Calculations on AgNbO2S (space group Ima2) with RPBE (remark: doubtful: it includes the strain energy of another functional's geometry) yield a ΔHf of -1.3 eV/atom.
With DFT (PBE), we obtain for wurtzite AlAs (space group P63mc) a lowest zone-center optical phonon frequency (negative if imaginary) of 70.79 cm-1, an average high-frequency dielectric constant of 9.476 and a directionally averaged long-wavelength refractive index of 3.078. Experimentally, AlAs (F-43m) has a refractive index of 3.2 (300 K). Experimentally, AlAs (phase not stated) has an electronic permittivity of 8.16 (printed as refractive index squared).
With DFT (PBE), we obtain for MnFeGe4 (space group I422) (-1% biaxial strain in the (100) plane) a calculated VBM–CBM gap of 0.0 eV.
Calculations on Ba3SnS5 (space group I4/mcm) ((001)-plane biaxial strain: +1%) with DFT (PBEsol) yield a calculated lowest direct band-gap energy E_dir of 1.588 eV.